Computed values

| compound | symmetry | method | result |
|---|---|---|---|
| InSnO₂F | P4mm | r²SCAN+rVV10 | minimum indium–fluorine bond distance d_min 2.04 angstrom; minimum indium–oxygen bond distance d_min 2.11 angstrom; minimum tin–oxygen bond distance d_min 2.31 angstrom |
| Ta₃Ni₇ | P1̄ | r2SCAN meta-GGA | smallest nickel–nickel separation d_min 2.35 angstrom; minimum tantalum–nickel bond distance d_min 2.51 angstrom |
| IrAuZn₂ | P4/mmm | r2SCAN meta-GGA | minimum iridium–zinc bond distance d_min 2.61 angstrom; minimum gold–zinc bond distance d_min 2.72 angstrom |
| Yb5Re2O12 | C2/m | r2SCAN meta-GGA | minimum rhenium–oxygen bond distance d_min 1.90 angstrom; minimum ytterbium–oxygen bond distance d_min 2.19 angstrom |
| TiWMn₂ | P4/mmm | r2SCAN meta-GGA | minimum tungsten–manganese bond distance d_min 2.56 angstrom; minimum titanium–manganese bond distance d_min 2.59 angstrom |
| LaIr₂Ga₃ | Cmcm | r2SCAN meta-GGA | minimum iridium–gallium bond distance d_min 2.49 angstrom; minimum lanthanum–gallium bond distance d_min 3.12 angstrom |
| C | Immm | r²SCAN+rVV10 | smallest carbon–carbon separation d_min 1.38 angstrom |
| Ca₃Rh₂Zn | R3̄c | r2SCAN meta-GGA | minimum rhodium–zinc bond distance d_min 2.41 angstrom; minimum calcium–rhodium bond distance d_min 2.93 angstrom |
| Rb₂Ag₃Cl₅ | C2/m | r²SCAN+rVV10 | minimum silver–chlorine bond distance d_min 2.56 angstrom; minimum rubidium–chlorine bond distance d_min 3.26 angstrom |
| Ga₂VI₈ | C2/m | r²SCAN+U+rVV10 | minimum gallium–iodine bond distance d_min 2.52 angstrom; minimum vanadium–iodine bond distance d_min 2.86 angstrom |
| Rb2USe2Br2 | I4/mmm | r²SCAN+rVV10 | minimum uranium–selenium bond distance d_min 2.75 angstrom; minimum uranium–bromine bond distance d_min 2.90 angstrom; minimum rubidium–bromine bond distance d_min 3.39 angstrom |
| C7H3N3O4 | Pbcn | r²SCAN+rVV10 | minimum carbon–hydrogen bond distance d_min 1.08 angstrom; minimum carbon–nitrogen bond distance d_min 1.16 angstrom; minimum oxygen–nitrogen bond distance d_min 1.22 angstrom; smallest carbon–carbon separation d_min 1.38 angstrom |
| Ba₆GaI₅ | C2/m | r²SCAN+rVV10 | minimum barium–gallium bond distance d_min 3.25 angstrom; minimum barium–iodine bond distance d_min 3.51 angstrom |
| Li₆Mg₃Tl | P2₁/m | r2SCAN meta-GGA | minimum lithium–thallium bond distance d_min 2.81 angstrom; smallest lithium–lithium separation d_min 2.90 angstrom; minimum lithium–magnesium bond distance d_min 2.90 angstrom |
| K₂Zn₃(SeO₃)₄ | C2/c | r2SCAN meta-GGA | minimum selenium–oxygen bond distance d_min 1.69 angstrom; minimum zinc–oxygen bond distance d_min 1.95 angstrom; minimum potassium–oxygen bond distance d_min 2.70 angstrom |
| La₄CSe₃ | P2/c | r²SCAN+rVV10 | minimum lanthanum–carbon bond distance d_min 2.65 angstrom; minimum lanthanum–selenium bond distance d_min 2.97 angstrom |
| RbPuSn₂F₈ | P2/m | r²SCAN+rVV10 | minimum tin–fluorine bond distance d_min 2.09 angstrom; minimum plutonium–fluorine bond distance d_min 2.22 angstrom; minimum rubidium–fluorine bond distance d_min 2.75 angstrom |
| Y₃Pt₄Si₆ | P2₁/m | r2SCAN meta-GGA | minimum platinum–silicon bond distance d_min 2.37 angstrom; minimum yttrium–silicon bond distance d_min 2.96 angstrom |
| V₅CrRu₆ | Cmmm | r2SCAN meta-GGA | minimum vanadium–ruthenium bond distance d_min 2.55 angstrom; minimum chromium–ruthenium bond distance d_min 2.62 angstrom |
| TlCdFe₂Br₈ | P1 | r²SCAN+U+rVV10 | minimum iron–bromine bond distance d_min 2.32 angstrom; minimum cadmium–bromine bond distance d_min 2.67 angstrom; minimum thallium–bromine bond distance d_min 3.16 angstrom |
| LiEuBi | Pnma | r²SCAN+rVV10 | minimum lithium–bismuth bond distance d_min 2.86 angstrom; minimum lithium–europium bond distance d_min 3.29 angstrom |
| SrCuNi₂F₈ | Cmmm | r²SCAN+U | minimum copper–fluorine bond distance d_min 1.93 angstrom; minimum nickel–fluorine bond distance d_min 2.00 angstrom; minimum strontium–fluorine bond distance d_min 2.34 angstrom |
| ScTiCu₄GaAl | P4/mmm | r2SCAN meta-GGA | minimum copper–aluminum bond distance d_min 2.57 angstrom; minimum titanium–copper bond distance d_min 2.57 angstrom; minimum copper–gallium bond distance d_min 2.67 angstrom; minimum scandium–copper bond distance d_min 2.67 angstrom |
| Th₂RuB₁₀ | Pbam | r2SCAN meta-GGA | smallest boron–boron separation d_min 1.67 angstrom; minimum ruthenium–boron bond distance d_min 2.23 angstrom; minimum thorium–boron bond distance d_min 2.95 angstrom |
| ScFeRh14 | P4/mmm | r2SCAN meta-GGA | smallest rhodium–rhodium separation d_min 2.66 angstrom; minimum iron–rhodium bond distance d_min 2.69 angstrom; minimum scandium–rhodium bond distance d_min 2.69 angstrom |
| LiBaAlP2 | C2/m | r2SCAN meta-GGA | minimum aluminum–phosphorus bond distance d_min 2.36 angstrom; minimum lithium–phosphorus bond distance d_min 2.43 angstrom; minimum barium–phosphorus bond distance d_min 3.17 angstrom |
| SrNiPdBi₂ | P2₁/m | r2SCAN meta-GGA | minimum nickel–bismuth bond distance d_min 2.58 angstrom; minimum palladium–bismuth bond distance d_min 2.76 angstrom; minimum strontium–palladium bond distance d_min 3.28 angstrom |
| CsWO2F3 | Imma | r2SCAN meta-GGA | minimum tungsten–oxygen bond distance d_min 1.72 angstrom; minimum tungsten–fluorine bond distance d_min 1.90 angstrom; minimum cesium–oxygen bond distance d_min 3.05 angstrom |
| Ba₄ZnIn₃ | P4/mmm | r2SCAN meta-GGA | minimum barium–zinc bond distance d_min 3.60 angstrom; minimum barium–indium bond distance d_min 3.67 angstrom |
| SrCaAu₆ | Pm3̄ | r2SCAN meta-GGA | smallest gold–gold separation d_min 2.74 angstrom; minimum calcium–gold bond distance d_min 3.09 angstrom; minimum strontium–gold bond distance d_min 3.11 angstrom |
| La₃AsTe₂ | P3̄m1 | r²SCAN+rVV10 | minimum lanthanum–arsenic bond distance d_min 3.06 angstrom; minimum lanthanum–tellurium bond distance d_min 3.22 angstrom |
| CsRbSiTeSeS | C2/m | r²SCAN+rVV10 | minimum silicon–sulfur bond distance d_min 2.21 angstrom; minimum silicon–selenium bond distance d_min 2.22 angstrom; minimum silicon–tellurium bond distance d_min 2.46 angstrom; minimum rubidium–selenium bond distance d_min 3.42 angstrom; minimum cesium–selenium bond distance d_min 3.64 angstrom |